{"compound": "iridium monoboride", "space_group": "Cmcm", "system": "(100) slab, slab thickness = 8.1 Å", "method": "r2SCAN meta-GGA", "E_vac − E_F [eV]": 4.99}
{"compound": "Pu3Si2", "space_group": "P4/mbm", "method": "BEEF-vdW", "density of states N(E) averaged over approximately E_F ± 0.4 eV [states/eV per atom]": 2.817, "spin polarization near the Fermi level [%]": 79.00, "largest on-site spin moment [μB]": 5.457}
{"compound": "Sr2Bi2O2S3", "space_group": "C2/m", "method": "MACE-MPA-0 (machine-learned potential)", "G_H [GPa]": 15.24, "VRH Young's modulus [GPa]": 40.04, "largest normal-mode wavenumber at the simulation cell's Brillouin-zone center [cm-1]": 576.8, "Hill-averaged Poisson ratio": 0.314, "polycrystalline longitudinal elastic wave velocity v_l [km s⁻¹]": 3.159, "aggregate shear-wave velocity V_S [km s⁻¹]": 1.645}
{"compound": "V2MoPd", "space_group": "P4/mmm", "system": "(110) slab, slab thickness = 10.8 Å", "method": "HSE06 hybrid DFT", "density of states N(E) averaged over approximately E_F ± 0.2 eV [states/eV per atom]": 0.642}
{"compound": "Y2CI2", "system": "Sc substituting for Y in a sheet, 1 in 14", "method": "r2SCAN meta-GGA", "substitution energy [eV]": 0.42}
{"compound": "NbVSb4", "space_group": "Cm", "method": "optB88-vdW", "density of states N(E) averaged over approximately E_F ± 0.4 eV [states/eV per atom]": 0.358}
{"compound": "Sc4BBr3Cl2", "space_group": "P-1", "system": "Se substituting for Br (site 1 of 2), 1 in 9", "method": "r2SCAN+SOC", "density of states N(E) averaged over approximately E_F ± 0.4 eV [states/eV per atom]": 0.370}
{"compound": "CaMg2AsSb", "space_group": "P3m1", "system": "(11-20) surface, 9.0 Å film", "method": "r2SCAN+rVV10", "ionization energy [eV]": 4.59}
{"compound": "ordered Hf0.75Ti0.25Te2", "space_group": "R-3m", "system": "2D form, number of layers: 2", "method": "HSE06+D3(BJ)", "calculated electronic band gap [eV]": 0.00}
{"compound": "HfZrPtTe6", "space_group": "P3m1", "system": "neutral Te-site vacancy (site 5 of 6), 36-atom cell, chemical potentials of the pure elements", "method": "optB88-vdW", "remark": "doubtful: it includes the strain energy of another functional's geometry", "energy of formation [eV]": 1.67}
{"compound": "TaMoN", "space_group": "P4/nmm", "system": "Mn atom occupying a Ta lattice site, 1 of 8 replaced", "method": "PBEsol+SOC", "density of states N(E) averaged over approximately E_F ± 0.4 eV [states/eV per atom]": 0.336, "total magnetization of the cell [μB]": 3.866, "largest on-site spin moment [μB]": 3.647, "largest magnitude of the atomic orbital moment μ_L [μB]": 0.021}
{"compound": "CuGa2AsS2", "space_group": "I-4m2", "method": "DFT (PBEsol)", "a-axis length [Å]": 3.830, "cell parameter along the c axis [Å]": 16.14}
{"compound": "uranium diantimonide", "space_group": "P4/nmm", "system": "Si atom occupying a Sb lattice site (5-fold site), 1 of 16 replaced", "method": "TASK", "density of states N(E) averaged over approximately E_F ± 0.4 eV [states/eV per atom]": 1.132, "spin polarization near the Fermi level [%]": 7.39, "total magnetization of the cell [μB]": 0.398, "largest on-site spin moment [μB]": 2.221}
{"compound": "In6Ga2P3As5", "space_group": "P1", "system": "neutral In-site vacancy (site 5 of 6), 32-atom simulation cell", "method": "r2SCAN meta-GGA", "average nearest-neighbor outward relaxation at the defect site [Å]": -0.238, "largest displacement of a host atom [Å]": 0.278}
{"compound": "YCuAl2", "space_group": "C2/m", "system": "neutral Al-site vacancy, 36-atom simulation cell", "method": "DFT (PBEsol)", "density of states N(E) averaged over approximately E_F ± 0.4 eV [states/eV per atom]": 0.556}
{"compound": "Y2PtSi3", "space_group": "P6/mmm", "system": "Zn atom occupying a Si lattice site, 1 of 12 replaced", "method": "vdW-DF3-opt2", "remark": "doubtful: it includes the strain energy of another functional's geometry", "substitution energy [eV]": 0.68}
{"compound": "TaVGe", "space_group": "Pnma", "system": "(010) slab, slab thickness = 6.8 Å", "method": "r2SCAN meta-GGA", "density of states N(E) averaged over approximately E_F ± 0.2 eV [states/eV per atom]": 0.614}
{"compound": "Ca4ZnO5", "space_group": "I4", "system": "(100) slab, slab thickness = 11.0 Å", "method": "r2SCAN meta-GGA", "electron affinity χ [eV]": 1.24}
{"compound": "Sc2IrAl", "space_group": "P4/mmm", "system": "(110) slab, slab thickness = 9.3 Å", "method": "PET-OMat-S (machine-learned potential)", "surface energy γ [J m⁻²]": 1.33}
{"compound": "HfZr3N2", "space_group": "P-3m1", "system": "neutral Zr interstitial, 36-atom cell, from the pure elements", "method": "r2SCAN meta-GGA", "energy of formation [eV]": 5.95}
{"compound": "hafnium nitride", "space_group": "P6_3/mmc", "system": "neutral Hf-site vacancy, N-rich limit, 36-atom supercell", "method": "r2SCAN meta-GGA", "energy of formation [eV]": -0.36}
{"compound": "Mg2FeO4", "space_group": "Fddd", "method": "DFT (PBEsol)", "remark": "doubtful: it relaxed to a cell whose proportions differ from the given one's by over 8%", "density of states N(E) averaged over approximately E_F ± 0.4 eV [states/eV per atom]": 0.394, "spin polarization near the Fermi level [%]": 99.83, "largest on-site spin moment [μB]": 3.008}
{"compound": "Ti2Cr2C3", "space_group": "C2/m", "system": "(110) slab, slab thickness = 11.3 Å", "method": "DFT (PBEsol)", "E_vac − E_F [eV]": 3.04}
{"compound": "Ta3Nb3AsP5", "space_group": "P1", "system": "neutral Ta-site vacancy (next to 4 As and 2 P), 48-atom cell, chemical potentials of the pure elements", "method": "DFT (PBEsol)", "energy of formation [eV]": 3.62}